First-principles data

| crystal | symmetry | system | functional | result |
|---|---|---|---|---|
| orthorhombic MgYCu | No. 57 | Au-for-Mg substitution, 1 in 8 | SG4 | electronic density of states near the Fermi level (within about 0.4 eV) 0.693 states/eV per atom |
| cubic HfZrAl4 | No. 216 | W-for-Zr substitution, 1 in 4 | r2SCAN | electronic density of states near the Fermi level (within about 0.4 eV) 0.389 states/eV per atom |
| tetragonal CrFeNi6 | No. 123 | - | PBEsol | electronic density of states near the Fermi level (within about 0.4 eV) 1.133 states/eV per atom; near-EF spin polarization 5.94 %; largest on-site spin moment 2.954 μB |
| tetragonal TiTa2Ru5Al2 | No. 123 | Fe-for-Ru substitution (next to 8 Al), 20% Fe | PBEsol | electronic density of states near the Fermi level (within about 0.4 eV) 0.606 states/eV per atom |
| L10 VIr | No. 123 | Rh-for-Ir substitution, 1 in 16 | PBEsol | electronic density of states near the Fermi level (within about 0.4 eV) 1.058 states/eV per atom |
| monoclinic PtPd3Se8 | No. 12 | neutral Pd vacancy (site 2 of 2), 36-atom cell | HSE06 | electronic density of states near the Fermi level (within about 0.4 eV) 0.220 states/eV per atom |
| trigonal BaGaAl | No. 156 | neutral Al vacancy, 54-atom cell | HSE12s | electronic density of states near the Fermi level (within about 0.4 eV) 0.524 states/eV per atom |
| tetragonal Co2PdNi | No. 119 | neutral Co vacancy (site 2 of 2), 32-atom cell | r2SCAN+rVV10 | electronic density of states near the Fermi level (within about 0.4 eV) 0.851 states/eV per atom; near-EF spin polarization -69.54 %; total spin moment per cell 37.77 μB; largest on-site spin moment 2.138 μB |
| hexagonal Ti4CrAlC2 | No. 187 | Mg-for-Ti substitution (site 1 of 2), 25% Mg | PBEsol | electronic density of states near the Fermi level (within about 0.4 eV) 0.587 states/eV per atom; near-EF spin polarization -0.61 %; total spin moment per cell 2.174 μB; largest on-site spin moment 2.366 μB |
| A15 Cr3Ge | - | Pb-for-Ge substitution, 1 in 8 | HISS | electronic density of states near the Fermi level (within about 0.4 eV) 0.541 states/eV per atom |
| NbMo3S8 | - | isolated sheet | r2SCAN+rVV10 | electronic density of states near the Fermi level (within about 0.4 eV) 0.306 states/eV per atom |
| tetragonal ScHf3Pt12 | No. 123 | neutral Pt vacancy (site 2 of 5), 32-atom cell | r2SCAN | electronic density of states near the Fermi level (within about 0.4 eV) 0.315 states/eV per atom |
| rhombohedral Co2AuSi4 | No. 166 | Ag-for-Au substitution, 1 in 4 | r2SCAN | electronic density of states near the Fermi level (within about 0.4 eV) 0.363 states/eV per atom |
| Zr3Ni4Si4 | Immm | Ti substituting for Zr (12-fold site), 1 in 9 | HSE06 | electronic density of states near the Fermi level (within about 0.4 eV) 0.267 states/eV per atom |
| triclinic CaCu2Sb2O4Se2 | No. 2 | As-for-Se substitution, 1 in 8 | r2SCAN | electronic density of states near the Fermi level (within about 0.4 eV) 0.324 states/eV per atom |
| RuO2 | Pa-3 | Se substituting for Ru, 6.25% Se | HSE06 | electronic density of states near the Fermi level (within about 0.4 eV) 0.270 states/eV per atom |